Computed values

Compound	System	Theory	Remark	Result
reaction RuO(MeCp)* → Ru(MeCp)* + O* on Ru(0001)	-	rev-vdW-DF2	this method missed its lab check	E_a from the adsorbed reactant 0.16 eV
Mo(111): NHNH* → 2 NH*	-	r2SCAN+rVV10//rev-vdW-DF2	the same calculation in rev-vdW-DF2 missed its lab check	E_a from the adsorbed reactant 0.31 eV; TS energy vs. gas-phase reactant -2.98 eV
elementary step RhCl(CO)* → RhCl* + CO* on Rh(111) at an O precoverage of 7.9 nm⁻²	surface cell area 1.01 nm²	rev-vdW-DF2	this method missed its lab check on clean surfaces' barriers; the layer rearranges into a higher form than its reference, and a lower one may exist; the barrier may be too high, as the path starts above the reactants' lowest state; the search may have missed a lower arrangement of the layer	E_a from the adsorbed reactant 1.00 eV; activation barrier for the back reaction starting from separately adsorbed products 0.73 eV
the reaction SiCl2(CH3)2* → SiCl(CH3)2* + Cl* on Ir(111)	-	RPBE//rev-vdW-DF2	the reactant is unbound in this method, so this means little	E_a from the adsorbed reactant 0.91 eV